Calculated properties

Within PBEsol, RuCo₂NiSi₈ (space group R3m) ([112̄0] axis strained uniaxially by -1.5%) is found to have an atomic volume of 13 A^3/atom.